HSE06 on r²SCAN geometries gives an O atom (bonded to 2 Ga and 1 Zn at 1.80 to 2.02 Å) in amorphous Ga-Zn-O with Ga:Zn = 1:1 (pristine structure from quench run 6) (remark: such values missed their lab check; a learned potential made the glass; the sign means little, as η is near 1) a ¹⁷O quadrupole coupling constant (C_Q) of 4.47 MHz.
r2SCAN predicts that an O atom (bonded to 4 In at 2.16 to 2.29 Å) in amorphous In-Zn oxide (In:Zn = 5:1) (defect-free, quenched sample 4) (remark: such values missed their lab check; a learned potential made the glass) has a ¹⁷O quadrupole coupling constant (C_Q) of 2.35 MHz and an electric-field-gradient (EFG) asymmetry η of 0.50.
HSE06 on r²SCAN geometries predicts that an O atom (bonded to 3 In at 2.05 to 2.07 Å) in amorphous multicomponent oxide with In, Ga and Zn cations in a mole ratio of 3:1:1 (pristine structure from quench run 5) (remark: such values missed their lab check; a learned potential made the glass) has a ¹⁷O quadrupole coupling constant (C_Q) of 5.79 MHz.
LAK on r²SCAN geometries gives an O atom (bonded to 4 Zn; 3.18 Å from the defect) at an O vacancy holding two H (charge +2; as one H on metal and a hydroxyl; the missing O was bonded to 2 In and 2 Zn; nearest metals Zn at 1.9 Å, Zn at 1.9 Å, In at 2.6 Å, In at 2.9 Å and Zn at 3.3 Å) in amorphous In-Zn-O with In:Zn = 1:5 (remark: such values missed their lab check; a learned potential made the glass) a ¹⁷O quadrupole coupling constant (C_Q) of -1.71 MHz.
r2SCAN predicts that an O atom (bonded to 2 Ga and 2 Zn at 1.84 to 2.11 Å) in amorphous Ga-Zn oxide (Ga:Zn = 5:1) (defect-free, quenched sample 8) (remark: such values missed their lab check; a learned potential made the glass) has a ¹⁷O quadrupole coupling constant (C_Q) of 2.49 MHz and an electric-field-gradient (EFG) asymmetry η of 0.63.
HSE06 on r²SCAN geometries gives an O atom (bonded to 2 Ga and 1 Zn at 1.82 to 2.01 Å) in amorphous multicomponent oxide with In, Ga and Zn cations in a mole ratio of 2:1:3 (pristine structure from quench run 3) (remark: such values missed their lab check; a learned potential made the glass) a ¹⁷O quadrupole coupling constant (C_Q) of 5.66 MHz.
HSE06 on r²SCAN geometries predicts that an O atom (bonded to 2 In and 2 Zn; 2.80 Å from the defect) at an O vacancy holding one H (charge -1; as H on metal; the missing O was bonded to 3 In and 1 Zn; nearest metals In at 2.1 Å, Zn at 2.3 Å, In at 2.4 Å, In at 2.4 Å and In at 3.1 Å) in amorphous multicomponent oxide with In, Ga and Zn cations in a mole ratio of 1:3:6 (remark: such values missed their lab check; a learned potential made the glass; it may ionize in a larger cell; metals trap two of the electrons, and in HSE06 such forms are almost never as stable as charge +1) has a ¹⁷O quadrupole coupling constant (C_Q) of 3.58 MHz.
r2SCAN gives an O atom (bonded to 1 In and 2 Ga at 1.83 to 2.08 Å) in amorphous In-Ga oxide (In:Ga = 1:1) (defect-free, quenched sample 6) (remark: such values missed their lab check; a learned potential made the glass) a ¹⁷O quadrupole coupling constant (C_Q) of 5.54 MHz and an electric-field-gradient (EFG) asymmetry η of 0.27.
LAK on r²SCAN geometries gives an O atom (bonded to 4 Zn; 3.84 Å from the defect) at interstitial H (charge +1; as a hydroxyl; nearest metals Zn at 2.4 Å, Zn at 2.4 Å, Zn at 2.5 Å, Zn at 2.5 Å and Zn at 2.7 Å) in amorphous Ga-Zn-O with Ga:Zn = 1:5 (remark: such values missed their lab check; a learned potential made the glass) a ¹⁷O quadrupole coupling constant (C_Q) of 1.42 MHz.
LAK on r²SCAN geometries predicts that an O atom (bonded to 1 In, 2 Ga and 1 Zn; 3.93 Å from the defect) at interstitial H (charge +1; as a hydroxyl; nearest metals Ga at 2.4 Å, Ga at 2.5 Å, Zn at 2.9 Å, In at 3.1 Å and Ga at 3.2 Å) in amorphous multicomponent oxide with In, Ga and Zn cations in a mole ratio of 1:2:1 (remark: such values missed their lab check; a learned potential made the glass) has a ¹⁷O quadrupole coupling constant (C_Q) of -1.96 MHz.
LAK on r²SCAN geometries gives an O atom (bonded to 1 In and 2 Ga; 3.53 Å from the defect) at an O vacancy (charge 0; the missing O was bonded to 1 In and 2 Ga; nearest metals Ga at 1.5 Å, In at 1.8 Å, Ga at 2.3 Å, Ga at 3.2 Å and Ga at 3.4 Å) in amorphous In-Ga-O with In:Ga = 1:5 (remark: such values missed their lab check; a learned potential made the glass) a ¹⁷O quadrupole coupling constant (C_Q) of 5.27 MHz.
LAK on r²SCAN geometries gives an O atom (bonded to 2 In and 1 Ga; 2.89 Å from the defect) at an O vacancy holding one H (charge -1; as H on metal; the missing O was bonded to 1 In and 2 Ga; nearest metals Ga at 1.8 Å, In at 2.4 Å, Ga at 2.8 Å, In at 3.4 Å and Ga at 3.5 Å) in amorphous multicomponent oxide with In, Ga and Zn cations in a mole ratio of 3:2:1 (remark: such values missed their lab check; a learned potential made the glass; it may ionize in a larger cell; metals trap two of the electrons, and in HSE06 such forms are almost never as stable as charge +1) a ¹⁷O quadrupole coupling constant (C_Q) of 5.36 MHz.
LAK on r²SCAN geometries predicts that an O atom (bonded to 4 In; 3.38 Å from the defect) at interstitial H (charge -1; as a hydroxyl; nearest metals In at 2.4 Å, Zn at 2.5 Å, Zn at 2.5 Å, In at 2.6 Å and Zn at 3.4 Å) in amorphous In-Zn-O with In:Zn = 1:2 (remark: such values missed their lab check; a learned potential made the glass; it may ionize in a larger cell; metals trap two of the electrons, and in HSE06 such forms are almost never as stable as charge +1) has a ¹⁷O quadrupole coupling constant (C_Q) of 1.71 MHz.
LAK on r²SCAN geometries predicts that an O atom (bonded to 1 In and 2 Ga; to 2 In and 2 Ga without the defect; 2.84 Å from the defect) at an O vacancy holding one H (charge +1; as H on metal; the missing O was bonded to 1 In and 2 Ga; nearest metals Ga at 1.8 Å, Ga at 2.0 Å, In at 2.6 Å, In at 3.3 Å and In at 3.3 Å) in amorphous In-Ga-O with In:Ga = 2:1 (remark: such values missed their lab check; a learned potential made the glass) has a ¹⁷O quadrupole coupling constant (C_Q) of 3.87 MHz.
r2SCAN gives an O atom (neighbours Ga at 1.92 Å (which has 4 O), Zn at 2.13 Å (4 O), In at 2.14 Å (6 O), In at 2.16 Å (5 O); 3.77 Å from the defect) at an O vacancy holding two H (charge 0; as two H on metals; the missing O was bonded to 2 Ga and 1 Zn; nearest metals Ga at 1.8 Å, Ga at 2.4 Å, Zn at 2.6 Å, Ga at 3.0 Å and Ga at 3.6 Å) in amorphous In-Ga-Zn oxide (In:Ga:Zn = 1:4:1) (remark: such values missed their lab check; a learned potential made the glass; includes a lasting rearrangement of the glass) a ¹⁷O quadrupole coupling constant (C_Q) of 2.71 MHz and an electric-field-gradient (EFG) asymmetry η of 0.07.
LAK on r²SCAN geometries predicts that an O atom (bonded to 2 Ga and 1 Zn; 3.42 Å from the defect) at interstitial H (charge -1; as a hydroxyl; nearest metals Ga at 2.4 Å, Ga at 2.4 Å, Ga at 2.7 Å, Zn at 2.8 Å and Ga at 3.1 Å) in amorphous Ga-Zn oxide (Ga:Zn = 2:1) (remark: such values missed their lab check; a learned potential made the glass; metals trap two of the electrons; includes a lasting rearrangement of the glass) has a ¹⁷O quadrupole coupling constant (C_Q) of 3.91 MHz.
HSE06 on r²SCAN geometries gives an O atom (bonded to 1 In and 2 Ga; 3.31 Å from the defect) at an O vacancy holding one H (charge -1; as H on metal; the missing O was bonded to 2 In, 1 Ga and 1 Zn; nearest metals In at 1.7 Å, Zn at 2.2 Å, Ga at 2.3 Å, In at 3.1 Å and Ga at 3.4 Å) in amorphous multicomponent oxide with In, Ga and Zn cations in a mole ratio of 2:3:1 (remark: such values missed their lab check; a learned potential made the glass; it may ionize in a larger cell; metals trap two of the electrons, and in HSE06 such forms are almost never as stable as charge +1) a ¹⁷O quadrupole coupling constant (C_Q) of 6.07 MHz.
HSE06 on r²SCAN geometries predicts that an O atom (bonded to 1 Ga and 2 Zn; 2.97 Å from the defect) at interstitial H (charge -1; as a hydroxyl; nearest metals Ga at 2.4 Å, Zn at 2.4 Å, Zn at 2.5 Å, Zn at 2.6 Å and Zn at 2.7 Å) in amorphous Ga-Zn oxide (Ga:Zn = 1:2) (remark: such values missed their lab check; a learned potential made the glass; metals trap two of the electrons, and in HSE06 such forms are almost never as stable as charge +1) has a ¹⁷O quadrupole coupling constant (C_Q) of 2.82 MHz.
HSE06 on r²SCAN geometries predicts that an O atom (bonded to 1 In, 1 Ga and 2 Zn at 1.83 to 2.32 Å) in amorphous multicomponent oxide with In, Ga and Zn cations in a mole ratio of 2:1:2 (pristine structure from quench run 7) (remark: such values missed their lab check; a learned potential made the glass) has a ¹⁷O quadrupole coupling constant (C_Q) of -4.07 MHz.
HSE06 on r²SCAN geometries predicts that an O atom (bonded to 4 In at 2.19 to 2.34 Å) in amorphous In-Zn-O with In:Zn = 2:1 (pristine structure from quench run 6) (remark: such values missed their lab check; a learned potential made the glass) has a ¹⁷O quadrupole coupling constant (C_Q) of 3.08 MHz.
LAK on r²SCAN geometries predicts that an O atom (bonded to 3 Ga; 2.84 Å from the defect) at an O vacancy holding two H (charge +2; as one H on metal and a hydroxyl; the missing O was bonded to 3 Ga; nearest metals Ga at 1.7 Å, Ga at 2.1 Å, Ga at 2.9 Å, Ga at 3.3 Å and Ga at 3.4 Å) in glassy Ga2O3 (remark: such values missed their lab check; a learned potential made the glass) has a ¹⁷O quadrupole coupling constant (C_Q) of 6.23 MHz.
r2SCAN gives an O atom (bonded to 3 In; 2.87 Å from the defect) at interstitial H (charge -1; as H on metal; nearest metals In at 1.8 Å, In at 1.9 Å, Zn at 2.7 Å, Zn at 3.4 Å and In at 3.4 Å) in amorphous In-Ga-Zn oxide (In:Ga:Zn = 5:1:3) (remark: such values missed their lab check; a learned potential made the glass; usually not the lowest form at this charge; includes a lasting rearrangement of the glass) a ¹⁷O quadrupole coupling constant (C_Q) of 3.90 MHz and an electric-field-gradient (EFG) asymmetry η of 0.22.
HSE06 on r²SCAN geometries predicts that an O atom (bonded to 1 In and 3 Zn at 1.90 to 2.16 Å) in amorphous In-Zn oxide (In:Zn = 1:1) (defect-free, quenched sample 6) (remark: such values missed their lab check; a learned potential made the glass) has a ¹⁷O quadrupole coupling constant (C_Q) of 3.25 MHz.
LAK on r²SCAN geometries predicts that an O atom (bonded to 3 In; 3.07 Å from the defect) at an O vacancy holding one H (charge -1; as H on metal; the missing O was bonded to 3 In; nearest metals In at 1.8 Å, In at 2.2 Å, In at 2.2 Å, In at 2.9 Å and In at 3.6 Å) in amorphous multicomponent oxide with In, Ga and Zn cations in a mole ratio of 10:1:1 (remark: such values missed their lab check; a learned potential made the glass; it may ionize in a larger cell; metals trap two of the electrons, and in HSE06 such forms are almost never as stable as charge +1) has a ¹⁷O quadrupole coupling constant (C_Q) of 3.50 MHz.
HSE06 on r²SCAN geometries gives an O atom (bonded to 3 Ga at 1.90 to 1.93 Å) in amorphous In-Ga-O with In:Ga = 1:2 (pristine structure from quench run 5) (remark: such values missed their lab check; a learned potential made the glass) a ¹⁷O quadrupole coupling constant (C_Q) of 3.97 MHz.
LAK on r²SCAN geometries predicts that an O atom (bonded to 1 In, 2 Ga and 1 Zn; 2.97 Å from the defect) at an O vacancy with one H 3.4 Å away (charge -1; as H on metal; the missing O was bonded to 1 In, 1 Ga and 2 Zn; the metals nearest to the vacant site are In at 1.4 Å, In at 2.1 Å, In at 2.1 Å, Zn at 3.0 Å and Ga at 3.4 Å) in amorphous multicomponent oxide with In, Ga and Zn cations in a mole ratio of 4:2:3 (remark: such values missed their lab check; a learned potential made the glass; metals trap two of the electrons, and in HSE06 such forms are almost never as stable as charge +1) has a ¹⁷O quadrupole coupling constant (C_Q) of 2.57 MHz.
HSE06 on r²SCAN geometries predicts that an O atom (bonded to 3 In and 1 Zn; 2.89 Å from the defect) at an O vacancy with one H 4.4 Å away (charge -1; as H on metal; the missing O was bonded to 3 In; the metals nearest to the vacant site are In at 1.5 Å, In at 2.2 Å, Ga at 2.5 Å, In at 2.7 Å and In at 3.5 Å) in amorphous multicomponent oxide with In, Ga and Zn cations in a mole ratio of 3:1:2 (remark: such values missed their lab check; a learned potential made the glass; it may ionize in a larger cell; metals trap two of the electrons, and in HSE06 such forms are almost never as stable as charge +1; includes a lasting rearrangement of the glass) has a ¹⁷O quadrupole coupling constant (C_Q) of 2.01 MHz.